r2SCAN+rVV10//rev-vdW-DF2 run on Co(0001) with adsorbed CH3CHO (remark: the same calculation in rev-vdW-DF2 missed its lab check) finished: surface binding energy of the adsorbate, Eb (negative if bound) = -1.27 eV, energy of formation from CH4(g), H2O(g) and H2(g) = 1.60 eV
transition-state theory on optB88-vdW//r2SCAN+rVV10 run on a-Ta2O5 slab with 4.7 surface OH per nm², Mo(CO)6 adsorbed, 1.27 nm² periodic slab model (remark: not checked against measurements; one patch of a glass that a learned potential made; the slab has a lower form) finished: Arrhenius Ea for molecular desorption at 250 °C = 0.80 eV, log10 of the molecular desorption rate constant in s⁻¹ at 150 °C = 7.7, log10 of the molecular desorption rate constant in s⁻¹ at 250 °C = 9.5, log10 of the molecular desorption rate constant in s⁻¹ at 350 °C = 10.8, log10 of the molecular desorption rate constant in s⁻¹ at 450 °C = 11.6
rev-vdW-DF2 run on reaction CoH(tmeda)Cl* + H* → Co(tmeda)Cl* + H2* on Al/Co-terminated CoAl(110), tmeda: tetramethylethylenediamine (remark: this method missed its lab check; the program warned about an electronic state) finished: reaction barrier referenced to the separately adsorbed reactants = 1.79 eV
rev-vdW-DF2 run on dissociation of adsorbed SiFI into adsorbed SiI and an adsorbed F atom on Si-terminated MnP-type RhSi(011) (axes b < a < c) finished: F–Si distance in the transition state, breaking bond = 2.11 Å, ν_imag of the transition state (magnitude, slab frozen) = 110 cm⁻¹, net Bader charge on the adsorbate in the activated complex = -0.11 e, ZPE correction to Ea,fwd = -0.03 eV
optB88-vdW//rev-vdW-DF2 run on elementary step cyclo[CH2CH2CH2CH2CH2]* → cyclo[CH2CH2CH2CH2CH]* + H* on the Al/Rh-terminated RhAl(110) surface (remark: not checked against measurements) finished: energy of reaction with all species adsorbed separately = 0.50 eV
r2SCAN+rVV10 run on amorphous SiO2 with an areal OH density of 4.1 groups/nm², reaction (O)2Hf(NEtMe)2* + H2O → (O)2Hf(NEtMe)(OH)* + HNEtMe (co-reactant's ligand exchange; following O-H* + Hf(NEtMe)4 → O-Hf(NEtMe)3* + HNEtMe and then O-H* + O-Hf(NEtMe)3* → (O)2Hf(NEtMe)2* + HNEtMe; the grafted Hf is bonded to two O of the surface), 1.45 nm² simulation cell (remark: one patch of a glass that a learned potential made; the reference surface relaxed to a lower form) finished: Bader charge of the reacting Hf atom at the transition state = 2.58 e, Bader charge of the reacting N atom at the transition state = -1.25 e, Bader charge of the reacting O atom at the transition state = -1.28 e, Bader charge of the reacting H atom at the transition state = 0.58 e
r2SCAN+rVV10//rev-vdW-DF2 run on layer of adsorbed CH3C on silicon-terminated NiSi2 (111), periodic surface cell of 1.15 square nanometres (remark: not checked against measurements; the surface itself rearranges; lies above a mixture of thinner and denser layers in rev-vdW-DF2) finished: average formation energy per adsorbed species at 3.5 per square nanometre, relative to CH4 and H2 in the gas phase = 2.61 eV
CCSD(T)//ωB97X-D3(BJ) run on gas-phase formation of Al(C2H5)2Cl and SiH2ClCH2CH3 from Al(C2H5)3 and SiH2Cl2 via ligand exchange (remark: not checked against measurements) finished: 298 K reaction enthalpy = -96.4 kJ mol⁻¹
optB88-vdW on rev-vdW-DF2 geometries run on (110) face of bare molybdenum, ordered monolayer of the phosphonic acid C10H6F17O3P (R-PO(OH)2 → RPO3* + H2, R = 1H,1H,2H,2H-perfluorodecyl), 2.38 molecules/nm², 1 per cell (remark: this kind of calculation missed its lab check; such changes were mostly too negative; noisy by about 0.05 eV) finished: WF shift vs. uncoated substrate = -0.45 eV
r2SCAN+rVV10 run on Si(100)-(2×1):H with one H on each dimer atom, etch step H2O2(g) → H2O (near the surface, with no covalent bond to it) + O (on a further Si and a further Si), with the surface's Si-Si parted (the first reaction of H2O2 near the Si-Ge back bond of (*Ge)2(*GeH)SiH; Ge in place of three of the site's Si neighbours), in-plane supercell area: 1.18 nm2 (remark: this method missed its lab check on barriers; another bond may react more easily) finished: intrinsic activation energy (relative to the adsorbed reactant) = 0.73 eV, saddle-point energy relative to the separated reactants = 0.43 eV, energy barrier for the back reaction = 5.35 eV, Ea,overall (largest rise from any state to a later one) = 0.73 eV
HSE06 on r2SCAN geometries run on amorphous oxide with a metal composition of In:Ga:Zn = 1:3:2, O atom (neighbours Ga at 1.88 Å (which has 4 O), Zn at 1.95 Å (4 O), Zn at 2.13 Å (5 O), Zn at 2.25 Å (5 O); 2.31 Å from the defect) at interstitial H (charge 0; as H on metal; nearest metals Zn at 1.7 Å, Ga at 2.8 Å, Ga at 2.8 Å, Zn at 3.0 Å and Zn at 3.1 Å) (remark: a learned potential made the glass; the structure isn't a minimum in HSE06; this form is never the stable one in HSE06) finished: ¹⁷O isotropic hyperfine coupling constant = -53.0 MHz, principal value of A(¹⁷O) with the smallest magnitude = -27.0 MHz, ¹⁷O hyperfine principal value (intermediate in magnitude) = -27.0 MHz, ¹⁷O hyperfine principal value (largest in magnitude) = -106 MHz
ωB97M-V without VV10//ωB97X-D3(BJ) run on gaseous Y(OH)2, name: dihydroxoyttrium (remark: not checked against measurements) finished: α_iso (static, electronic) = 17.3 Å³
rev-vdW-DF2 run on Zn(C2H5)* dissociation into Zn* and C2H5* on Cu(111) (remark: this method missed its lab check) finished: activation barrier relative to the adsorbed reactant = 0.95 eV
HSE06 on r2SCAN geometries run on a-InGaZnO4 model prepared by cooling at 270 K/ps, O atom (bonded to 1 In, 1 Ga and 1 Zn; 3.78 Å from the defect) at interstitial H (charge -1; as a hydroxyl; nearest metals In at 2.7 Å, In at 2.8 Å, Ga at 3.2 Å, In at 3.5 Å and Zn at 3.5 Å) (remark: such values missed their lab check; a learned potential made the glass; it may ionize in a larger cell; metals trap two of the electrons, and in HSE06 such forms are almost never as stable as charge +1) finished: ¹⁷O C_Q = 4.67 MHz
ωB97M-V//PBE0-D3(BJ) run on gaseous Cr(PF3)4 finished: energy of the quintet relative to the singlet = 23.2 kJ/mol, triplet energy relative to the singlet state = 38.7 kJ mol⁻¹
binary-encounter-Bethe (BEB) theory on Hartree-Fock orbitals with an ωB97M-V threshold run on gaseous AlF3(C2H4), name: (ethylene)trifluoroaluminium (remark: not checked against measurements) finished: total electron impact ionisation cross-section at 200 eV = 8.06 Å², total electron impact ionisation cross-section at 500 eV = 5.13 Å², total electron impact ionisation cross-section at 1000 eV = 3.22 Å²
ωB97X-D3(BJ) run on gaseous MgH⁺, singlet, cation of: magnesium monohydride finished: d(Mg–H) = 1.649 Å
DFT-LDA run on wurtzite Al0.75Sc0.25N with Gd on 8.33% of the cation sites, stress-free, one quasi-random Al32Sc12Gd4N48 cell, uniform polarization reversal through the layered hexagonal structure finished: half the switched polarization along c = 109.1 μC/cm²
rev-vdW-DF2 run on dissociation of adsorbed CH2CHCH2O into adsorbed CH2CHCH2 and O on Ru(0001) finished: C–O distance in the transition state, breaking bond = 1.92 Å, ν_imag of the transition state (magnitude, slab frozen) = 467 cm⁻¹, net Bader charge on the adsorbate in the activated complex = -0.89 e, ZPE correction to Ea,fwd = -0.06 eV
r2SCAN+rVV10 run on originally adsorbate-free Ge(100) with buckled dimer rows in p(2×2) order, with 6.3 F nm⁻² added by adsorption, in-plane supercell area: 1.28 nm2 finished: average Bader charge, before surface modification, on surface Ge atoms that receive 1 added F = 0.07 e, mean atoms-in-molecules (AIM) Bader charge after the modification for surface Ge having 1 added F in its coordination shell = 0.72 e, mean Ge–Ge back-bond length before modification, for back bonds that stay intact, surface Ge bonded to 1 of the added F = 2.500 Å, mean d(Ge–Ge) of intact back bonds, post-modification, surface Ge with 1 added F = 2.470 Å
optB88-vdW//rev-vdW-DF2 run on the reaction CNH* → NH* + C* on Ni-terminated δ-Ni2Si(100) (axes b < a < c) (remark: the same calculation in rev-vdW-DF2 missed its lab check) finished: activation barrier relative to the adsorbed reactant = 1.90 eV
ωB97X-D3(BJ) run on gaseous OsI2⁺, sextet, cation of: osmium diiodide finished: Os(center)–I(ligand) distance = 2.476 Å, iodine–osmium–iodine angle = 139 degrees
r2SCAN-D4/SMD//B3LYP-D4 run on H2O2-mediated oxidation of the silicon model compound SiH(SiH3)2–H at the Si–H bond in aqueous solution, reactants plus 3 explicit H2O, etchant conc. 1 M, multistep oxidative route (remark: this method missed its lab check) finished: overall free-energy barrier ΔG‡ (25 °C, largest climb from the reactants or any earlier minimum) = 103.1 kJ mol⁻¹, log10(k_Eyring/s⁻¹) per bond at 25 °C with 1 mol/L etchant = -5.3
r2SCAN meta-GGA run on Σ5 (310)[001] symmetric tilt GB in CsCl-type RuAl with Ta on Ru sites, solute coverage 1.18 atoms/nm² (remark: not checked against measurements) finished: segregation energy relative to the equivalent site in bulk RuAl (negative if bound), most stable site = -1.32 eV